Computed values

AlCl₃(ads) on Rh(111); detailed balance with unit sticking on rev-vdW-DF2 (remark: this method missed its lab check on binding energies; some starts fell apart, so it may be short-lived); log10(k<sub>d</sub>/s⁻¹) for desorption at 200 °C -5.6; log10(k<sub>d</sub>/s⁻¹) for desorption at 300 °C -1.8; log10(k<sub>d</sub>/s⁻¹) for desorption at 400 °C 0.8
diamond cubic silicon (space group Fd-3m), Fe on a lattice site (Fe<sub>Si</sub>), ground-state configuration in each charge state; DFT-r2SCAN; relaxation volume in charge state -1 with the Fermi level at the valence band maximum 1.6 Å3; relaxation volume ΔV<sub>rel</sub> of the -1 charge state, Fermi energy at the conduction band edge 4.4 Å3; dE_f/dε_∥ ((001) biaxial strain, tension positive, charge state -1, E<sub>F</sub> = E<sub>VBM</sub>) -12 meV/%; strain sensitivity of the charged-state formation energy at the VBM, q = -1, uniaxial tensile stress along [110], signed per unit tensile strain -6 meV/%
Σ83 (735)[11-2] symmetric tilt grain boundary in diamond-cubic Ge; DFT-HSE06 (remark: not checked against measurements; may depend on the cell's size); interfacial work of separation 1.57 J m⁻²
F on O's site in amorphous InGaZnO4, at an O site originally bonded to Ga at 1.83 Å, Zn at 1.93 Å, Zn at 1.96 Å, Fermi level at the conduction band minimum, against ½F2 and ½O2; DFT-HSE06 (remark: a learned potential made the glass; not checked against measurements; one site in one model); charged-state formation energy (q = +1) -0.86 eV
Si on Zn's site near the interface of amorphous HfO2 on amorphous InGaZn4O7, 2.3 Å into the amorphous InGaZn4O7 from interface 1; DFT-r2SCAN (remark: one site in one model; shallow levels aren't counted); q for E<sub>VBM</sub> ≤ E<sub>F</sub> ≤ E<sub>CBM</sub> in a-InGaZn<sub>4</sub>O<sub>7</sub> 2 e
vacancy-compensated Lu-doped Pca2₁ Hf<sub>0.5</sub>Zr<sub>0.5</sub>O<sub>2</sub>, Lu on 6.25% of cation sites and vacancies on 1.56% of O sites, (001) film, +2% epitaxial strain, one Hf<sub>15</sub>Zr<sub>15</sub>Lu<sub>2</sub>O<sub>63</sub> SQS supercell; r²SCAN+rVV10; effective coordination number (ECN) of O 3.3; d<sub>mean</sub>(O), bond length 2.151 Å
oxygen vacancy in amorphous indium–gallium–zinc oxide (In:Ga:Zn atomic ratio 5:1:6), mean value over samples; HSE06 + transition-state theory with r²SCAN prefactors (remark: a learned potential made the glass; not checked against measurements); activation energy for defect diffusion (charge +2, 100–400 °C) 1.24 eV
β-Si<sub>3</sub>N<sub>4</sub>(0001) with 6.0 surface NH<sub>2</sub> and 6.0 surface NH species per square nanometre, reaction N-H* + N-Si(SiCl3)Cl2* → (N)2Si(SiCl3)Cl* + HCl (later ligand exchange; following N-H* + Si2Cl6 → N-Si(SiCl3)Cl2* + HCl; the grafted Si is bonded to one NH of the surface; SiCl3 = trichlorosilyl), cell cross-section 1.50 nm² parallel to the surface; HSE06-D3(BJ)//r²SCAN+rVV10 (remark: r2SCAN+rVV10 missed its lab check on barriers; may be largely strain; other bonds change too; the saddle may be that of another motion); energy barrier of the reverse surface reaction, from adsorbed products 0.88 eV; energetic span of the reaction path, desorption included (largest rise from any state to a later one) 1.88 eV
tungsten disilicide (space group I4/mmm), neutral W vacancy (V<sub>W</sub>), chemical potentials bounded by the elemental phases or spontaneous vacancy formation, competing compounds not considered; RPBE on r²SCAN geometries (remark: not checked against measurements; may not be converged with the cell's size); formation energy in the W-rich limit 2.83 eV; formation energy in the Si-rich limit 1.92 eV
atomic O adsorbed on Cu(100), with half a layer of Cl in fourfold hollows (c(2×2)), adsorbate density 0.99 nm^-2; rev-vdW-DF2; shortest O-Cu bond length between adsorbate and surface 1.96 Å
initially bare wurtzite ZnO(10-10), after adsorbing 6.0 HF per nm², removal of one surface atom as H2O(g), 1.34 nm² cell; HSE06//r²SCAN+rVV10 (remark: not checked against measurements; a rebuilt layer, which a real surface needn't reach; an upper bound); lowest removal energy found among the sites, with any ligands supplied by the surface 1.28 eV
monoclinic HfO<sub>2</sub> in P21/c symmetry with an Zr fraction of 50% on the cation sites, dopants occupying neighbouring cation planes in turn, the planes normal to c of the polar phase, no applied stress or strain, modeled with a Hf<sub>16</sub>Zr<sub>16</sub>O<sub>64</sub> cell; DFT-HSE06; mean strain-clamped static permittivity, electronic plus ionic 18.1; smallest principal component of the clamped static dielectric tensor 15.2; middle principal static relative permittivity at fixed strain 18.6; maximum principal value of the clamped static dielectric tensor (constant strain) 20.4
SiO<sub>2</sub> on (001) silicon (model 3), Si dangling bond (backed by three Si, a model of the Pb1 centre) (charge -1; 0.7 Å into the Si from the interface; nearest its centre are Si at 0.0 Å, Si at 2.3 Å and Si at 2.3 Å) in a stack; PBEsol on HSE06 geometries (remark: atoms' shifts narrowly missed their lab check; one small model of the interface); mean initial-state Si 2p core-level shift (CLS) in binding energy due to the defect for 2 atoms at 4.0 Å from its centre -0.34 eV
In-Ga-Zn oxide (amorphous, 3:1:2 metal atomic ratio), Zn atom (bonded to 4 O; 2.43 Å from the defect) at interstitial H (charge +1; as a hydroxyl; nearest metals Zn at 2.4 Å, In at 2.7 Å, In at 2.7 Å, In at 2.7 Å and Ga at 3.4 Å); LAK on r²SCAN geometries (remark: such values missed their lab check; a learned potential made the glass; the sign means little, as η is near 1); C_Q(⁶⁷Zn) -20.0 MHz
a-TiO<sub>2</sub> (4.1 OH/nm²), reaction aniline → aniline* (which only swaps a proton with the surface), A = 1.46 nm², P = 10 Pa; transition-state theory on ωB97M-V//r²SCAN+rVV10 (remark: r2SCAN+rVV10 missed its lab check on sticking probabilities; one patch of a glass that a learned potential made; the saddle may be that of another motion; the step only swaps a proton, and leaves the molecule whole; with estimated vibrations); log10(k/s⁻¹) from the adsorbed state at 250 °C 0.4
monoclinic (P21/c) ZrO2 with Ti on 18.8% of the cation sites, stress-free, one quasi-random Zr26Ti6O64 cell; DFT-HSE06 (remark: not checked against measurements); average ion-clamped dielectric constant ε<sub>∞</sub> 4.70